A W dopant on a Pt site (WPt) (site 3 of 3) in tetragonal Pt₃Al in P4/mbm (sublattice concentration 1/24) was studied in OFR2 (remark: doubtful: the cells may differ in a second way, such as a distortion that only some of them made, so their differences needn't come from the stated change), where its DOS near EF (about ±0.4 eV) equals 0.520 states/eV per atom.
Within DFT-r2SCAN, a neutral missing Al atom (VAl) (site 2 of 4) in In₂Al₄P₅Sb in Cm (simulation box of 36 atoms) is found to have a mean outward displacement of first-shell atoms from the defect site of 0.007 Å and a greatest distance moved by any host atom of 0.526 Å.
A Se dopant on a S site (SeS) (site 3 of 6) in HfTaSnS₆ (hafnium tantalum tin sulfide) in P3m1 (sublattice concentration 1/24) was studied in DFT-r2SCAN (remark: doubtful: it includes the strain energy of another functional's geometry), where its ΔE_sub equals 0.27 eV.
A (10-10) film of intermetallic MgIr₂Sn₂ (ca. 12 Å thick, in the ordered crystal's own setting, outermost Ir sites occupied by Ru) was studied in DFT-r2SCAN, where its work function Φ equals 4.39 eV.